Simulation summary

## Ta2WCu (space group P4/mmm)
r2SCAN+SOC results
average DOS within approximately ±0.2 eV of the Fermi level: 0.804 states/eV per atom
Fermi velocity averaged over the Fermi surface: 3.078 10⁵ m/s

## RhIr2(110) surface (space group P4/mmm), slab thickness = 7.6 Å
PBEsol results
average DOS within approximately ±0.2 eV of the Fermi level: 1.530 states/eV per atom

## Au4PtY5(101) surface (space group P4/mmm), slab thickness = 6.9 Å
PBEsol results
average DOS within approximately ±0.2 eV of the Fermi level: 0.719 states/eV per atom

## Ir2SrGe2(100) surface (space group I4/mmm), slab thickness = 8.4 Å
r2SCAN+SOC results
average DOS within approximately ±0.2 eV of the Fermi level: 0.377 states/eV per atom

## Ir4FeRu4 (space group I4/mmm)
PBEsol results
average DOS within approximately ±0.2 eV of the Fermi level: 0.934 states/eV per atom
spin polarization near EF: -10.54 %
arithmetic mean of the Voigt and Reuss shear moduli: 218.8 GPa
isotropic Young's modulus in the Voigt–Reuss–Hill (VRH) scheme: 539.4 GPa
C11: 669.7 GPa
C12: 125.0 GPa

## Al2Cu4Zr3(100) surface (space group C2/m), slab thickness = 8.7 Å
PBEsol results
average DOS within approximately ±0.2 eV of the Fermi level: 0.751 states/eV per atom

## Al5Ni(11-20) surface (space group P-3m1), slab thickness = 8.4 Å
mBEEF results
average DOS within approximately ±0.2 eV of the Fermi level: 0.410 states/eV per atom

## InMg2SrGe(100) surface (space group I4mm), slab thickness = 9.1 Å
HSEsol results
remark: doubtful
average DOS within approximately ±0.2 eV of the Fermi level: 0.323 states/eV per atom

## Cu4Y(001) surface (space group I4/mmm), slab thickness = 4.4 Å
HISS results
remark: doubtful
average DOS within approximately ±0.2 eV of the Fermi level: 0.420 states/eV per atom

## AlNiZr(10-10) surface (space group P-62m), slab thickness = 5.9 Å
r²SCAN results
average DOS within approximately ±0.2 eV of the Fermi level: 0.777 states/eV per atom

## NiRhY3(110) surface (space group P21/m), slab thickness = 13.7 Å
r²SCAN results
average DOS within approximately ±0.2 eV of the Fermi level: 0.794 states/eV per atom

## AlInTe3 (space group R3m), two-dimensional structure, 1L
HSE12 results
average DOS within approximately ±0.2 eV of the Fermi level: 0.104 states/eV per atom

## Ru5W(10-10) surface (space group P-62m), slab thickness = 16.3 Å
r²SCAN results
average DOS within approximately ±0.2 eV of the Fermi level: 1.004 states/eV per atom

## BiInAg(110) surface (space group F-43m), slab thickness = 4.8 Å
HSE06 results
remark: doubtful
average DOS within approximately ±0.2 eV of the Fermi level: 0.507 states/eV per atom

## PdPt3W2 (space group Pmm2)
vdW-DF2 results
average DOS within approximately ±0.2 eV of the Fermi level: 0.580 states/eV per atom

## TiHfN(11-20) surface (space group P3m1), slab thickness = 6.2 Å
HSE06 results
average DOS within approximately ±0.2 eV of the Fermi level: 0.522 states/eV per atom

## GaIr2YSi(100) surface (space group P4/nmm), slab thickness = 4.1 Å
r2SCAN+SOC results
remark: doubtful
average DOS within approximately ±0.2 eV of the Fermi level: 0.378 states/eV per atom

## PdRuTi4(101) surface (space group P4/mmm), slab thickness = 5.8 Å
r²SCAN results
average DOS within approximately ±0.2 eV of the Fermi level: 1.040 states/eV per atom

## Mg4Ca3(101) surface (space group I4/mmm), slab thickness = 11.1 Å
PBEsol results
remark: doubtful
average DOS within approximately ±0.2 eV of the Fermi level: 0.760 states/eV per atom

## LaCa5N4 (space group C2/m)
r²SCAN results
average DOS within approximately ±0.2 eV of the Fermi level: 0.211 states/eV per atom

## Sn3TaSSe7 (space group Pm), two-dimensional structure, layer count 2
HSE06+D3(BJ) results
average DOS within approximately ±0.2 eV of the Fermi level: 0.111 states/eV per atom

## InNbTaC(11-20) surface (space group P-6m2), slab thickness = 7.9 Å
SG4 results
average DOS within approximately ±0.2 eV of the Fermi level: 0.718 states/eV per atom

## Cu3Si, (0001) film, about 8 Å thick, with Ag for the outermost Cu
HSE06 results
remark: doubtful
average DOS within approximately ±0.2 eV of the Fermi level: 0.315 states/eV per atom

## AuPt2Te3(0001) surface (space group P-3m1), slab thickness = 10.2 Å
r²SCAN results
average DOS within approximately ±0.2 eV of the Fermi level: 0.275 states/eV per atom

## Ga2IrO6, (010)-oriented film, approximately 10 Å thick, indexed in the ordered unit cell, with S on the outermost O sites
r²SCAN results
average DOS within approximately ±0.2 eV of the Fermi level: 0.305 states/eV per atom
spin polarization near EF: -35.72 %
largest single-site spin moment (m_max): 0.475 Bohr magnetons

## Sc3CP(110) surface (space group Cmcm), slab thickness = 6.6 Å
AM05 results
average DOS within approximately ±0.2 eV of the Fermi level: 1.037 states/eV per atom

## Nb3TaC2N2(11-20) surface (space group P-6m2), slab thickness = 7.5 Å
r2SCAN+SOC results
average DOS within approximately ±0.2 eV of the Fermi level: 0.571 states/eV per atom

## CuNi2Sb, (110)-oriented film, ca. 10 Å thick
MS-PBEl results
average DOS within approximately ±0.2 eV of the Fermi level: 0.587 states/eV per atom

## Cu2NiMo(110) surface (space group P4mm), slab thickness = 5.5 Å
r2SCAN+rVV10 results
remark: doubtful
average DOS within approximately ±0.2 eV of the Fermi level: 0.943 states/eV per atom

## Al3PtCo2Zr3(10-10) surface (space group P-62m), slab thickness = 18.0 Å
r2SCAN-L results
average DOS within approximately ±0.2 eV of the Fermi level: 0.712 states/eV per atom

## VRuNiGa (space group I-4m2)
mBEEF results
average DOS within approximately ±0.2 eV of the Fermi level: 0.418 states/eV per atom
Fermi velocity averaged over the Fermi surface: 1.898 10⁵ m/s

## Sc3HfSn2C2 (space group P3m1)
PBEsol results
average DOS within approximately ±0.2 eV of the Fermi level: 0.342 states/eV per atom
arithmetic mean of the Voigt and Reuss shear moduli: 77.33 GPa
isotropic Young's modulus in the Voigt–Reuss–Hill (VRH) scheme: 188.3 GPa
C11: 227.3 GPa
C12: 62.69 GPa
C13: 52.15 GPa